Computed values

In2WO6 (P42/mnm), at 600 K by r2SCAN => lattice thermal conductivity along the a axis 5.5 W/m·K, b-axis lattice thermal conductivity 5.5 W/m·K, lattice part of the thermal conductivity along c 5.7 W/m·K
trigonal ZnPtIrO6 (P-31c, No. 163), 600 K by r2SCAN => lattice thermal conductivity 3.0 W/m·K, κL (isotopically pure) 3.0 W/m·K, lattice thermal conductivity of a polycrystal with 100 nm grains 2.5 W/m·K, thermal diffusivity α (lattice only) 0.88 mm²/s, volumetric heat capacity at constant volume 3.46 MJ/(m³ K), anharmonic linewidth/frequency (heat-capacity-weighted, %) 3.6
rhombohedral SrLaAsSe (R3m, No. 160), 300 K by r2SCAN+rVV10 => lattice thermal conductivity along the a axis 9.9 W/m·K, b-axis lattice thermal conductivity 9.9 W/m·K, lattice part of the thermal conductivity along c 7.2 W/m·K
orthorhombic NaCdPO4 (Pnma, No. 62), 300 K by r2SCAN => lattice thermal conductivity 2.7 W/m·K, κL (isotopically pure) 2.8 W/m·K, lattice thermal conductivity of a polycrystal with 100 nm grains 2.1 W/m·K, thermal diffusivity α (lattice only) 1.2 mm²/s, volumetric heat capacity at constant volume 2.33 MJ/(m³ K), anharmonic linewidth/frequency (heat-capacity-weighted, %) 3.4
GaSbO4 (P21/c), at 300 K by r2SCAN => lattice thermal conductivity 20 W/m·K, κL (isotopically pure) 20 W/m·K, lattice thermal conductivity of a polycrystal with 100 nm grains 12 W/m·K, thermal diffusivity α (lattice only) 7.2 mm²/s, volumetric heat capacity at constant volume 2.77 MJ/(m³ K), anharmonic linewidth/frequency (heat-capacity-weighted, %) 1.1
rhombohedral Ba3CaPdO6 (R-3c, No. 167), 300 K by r2SCAN => lattice thermal conductivity along the a axis 4.5 W/m·K, b-axis lattice thermal conductivity 4.5 W/m·K, lattice part of the thermal conductivity along c 7.0 W/m·K
beta-CrAsO4, 300 K by r2SCAN+U => lattice thermal conductivity along the a axis 17 W/m·K, b-axis lattice thermal conductivity 19 W/m·K, lattice part of the thermal conductivity along c 17 W/m·K
GaF3 (Cmcm), at 600 K by r2SCAN => lattice thermal conductivity 3.0 W/m·K, κL (isotopically pure) 3.0 W/m·K, lattice thermal conductivity of a polycrystal with 100 nm grains 2.7 W/m·K, thermal diffusivity α (lattice only) 1.0 mm²/s, volumetric heat capacity at constant volume 2.90 MJ/(m³ K), anharmonic linewidth/frequency (heat-capacity-weighted, %) 5.1
tetragonal Li2SrGeS4 (I-42m, No. 121), 600 K by r2SCAN => lattice thermal conductivity along the a axis 1.8 W/m·K, b-axis lattice thermal conductivity 1.8 W/m·K, lattice part of the thermal conductivity along c 1.4 W/m·K
monoclinic CaCuVTe3 (P21/m, No. 11), 300 K by r2SCAN+rVV10 => lattice thermal conductivity along the a axis 0.86 W/m·K, b-axis lattice thermal conductivity 1.7 W/m·K, lattice part of the thermal conductivity along c 0.83 W/m·K
orthorhombic YAsTe (Pnma, No. 62), 600 K by r2SCAN+rVV10 => lattice thermal conductivity along the a axis 2.6 W/m·K, b-axis lattice thermal conductivity 3.5 W/m·K, lattice part of the thermal conductivity along c 2.1 W/m·K
tetragonal Ti2Pt2AlSb (I-42d, No. 122), 300 K by r2SCAN => lattice thermal conductivity 15 W/m·K, κL (isotopically pure) 16 W/m·K, lattice thermal conductivity of a polycrystal with 100 nm grains 6.4 W/m·K, thermal diffusivity α (lattice only) 7.6 mm²/s, volumetric heat capacity at constant volume 2.03 MJ/(m³ K), anharmonic linewidth/frequency (heat-capacity-weighted, %) 0.52
monoclinic RbNaTiO3 (C2/c, No. 15), 300 K by r2SCAN => lattice thermal conductivity along the a axis 3.3 W/m·K, b-axis lattice thermal conductivity 2.9 W/m·K, lattice part of the thermal conductivity along c 7.1 W/m·K
NdHO (P4/nmm), at 300 K by r2SCAN => lattice thermal conductivity 14 W/m·K, κL (isotopically pure) 15 W/m·K, lattice thermal conductivity of a polycrystal with 100 nm grains 6.7 W/m·K, thermal diffusivity α (lattice only) 7.6 mm²/s, volumetric heat capacity at constant volume 1.89 MJ/(m³ K), anharmonic linewidth/frequency (heat-capacity-weighted, %) 1.7
tetragonal Nb2Ir2GaSb (I-42d, No. 122), 300 K by r2SCAN => lattice thermal conductivity along the a axis 19 W/m·K, b-axis lattice thermal conductivity 19 W/m·K, lattice part of the thermal conductivity along c 17 W/m·K
Ba4SiP4 (P-43n), at 600 K by r2SCAN+rVV10 => lattice thermal conductivity 1.3 W/m·K, κL (isotopically pure) 1.3 W/m·K, lattice thermal conductivity of a polycrystal with 100 nm grains 0.89 W/m·K, thermal diffusivity α (lattice only) 0.95 mm²/s, volumetric heat capacity at constant volume 1.33 MJ/(m³ K), anharmonic linewidth/frequency (heat-capacity-weighted, %) 5.6
orthorhombic Y3GaS6 (Cmc21, No. 36), 300 K by r2SCAN => lattice thermal conductivity 3.5 W/m·K, κL (isotopically pure) 3.5 W/m·K, lattice thermal conductivity of a polycrystal with 100 nm grains 2.2 W/m·K, thermal diffusivity α (lattice only) 2.1 mm²/s, volumetric heat capacity at constant volume 1.65 MJ/(m³ K), anharmonic linewidth/frequency (heat-capacity-weighted, %) 1.5
CrSiF6 (P-1), at 300 K by r2SCAN+U => lattice thermal conductivity along the a axis 4.1 W/m·K, b-axis lattice thermal conductivity 3.5 W/m·K, lattice part of the thermal conductivity along c 5.7 W/m·K
monoclinic Ca2Mg(BO3)2 (C2/m, No. 12), 600 K by r2SCAN => lattice thermal conductivity 2.3 W/m·K, κL (isotopically pure) 2.3 W/m·K, lattice thermal conductivity of a polycrystal with 100 nm grains 2.1 W/m·K, thermal diffusivity α (lattice only) 0.66 mm²/s, volumetric heat capacity at constant volume 3.45 MJ/(m³ K), anharmonic linewidth/frequency (heat-capacity-weighted, %) 7.4
Zr2InN (P63/mmc), at 600 K by r2SCAN (remark: metallic, and in good metals electrons carry most of the heat; by r2SCAN, their part is 23 W/(m K) at 300 K; the lattice part leaves out scattering by electrons, so may be too high) => lattice thermal conductivity along the a axis 7.2 W/m·K, b-axis lattice thermal conductivity 7.2 W/m·K, lattice part of the thermal conductivity along c 3.4 W/m·K
trigonal CoInTeO6 (P312, No. 149), 600 K by r2SCAN+U => lattice thermal conductivity 9.0 W/m·K, κL (isotopically pure) 9.1 W/m·K, lattice thermal conductivity of a polycrystal with 100 nm grains 6.0 W/m·K, thermal diffusivity α (lattice only) 2.7 mm²/s, volumetric heat capacity at constant volume 3.39 MJ/(m³ K), anharmonic linewidth/frequency (heat-capacity-weighted, %) 1.5
monoclinic SrCrP2O7 (P21/c, No. 14), 600 K by r2SCAN+U => lattice thermal conductivity 1.5 W/m·K, κL (isotopically pure) 1.5 W/m·K, lattice thermal conductivity of a polycrystal with 100 nm grains 1.4 W/m·K, thermal diffusivity α (lattice only) 0.53 mm²/s, volumetric heat capacity at constant volume 2.79 MJ/(m³ K), anharmonic linewidth/frequency (heat-capacity-weighted, %) 4.0
hexagonal GdCuO2 (P63/mmc, No. 194), 300 K by r2SCAN => lattice thermal conductivity along the a axis 16 W/m·K, b-axis lattice thermal conductivity 16 W/m·K, lattice part of the thermal conductivity along c 18 W/m·K
orthorhombic Ag2ZnSnTe2S2 (Fmm2, No. 42), 300 K by r2SCAN+rVV10 => lattice thermal conductivity 1.1 W/m·K, κL (isotopically pure) 1.1 W/m·K, lattice thermal conductivity of a polycrystal with 100 nm grains 0.89 W/m·K, thermal diffusivity α (lattice only) 0.74 mm²/s, volumetric heat capacity at constant volume 1.47 MJ/(m³ K), anharmonic linewidth/frequency (heat-capacity-weighted, %) 4.2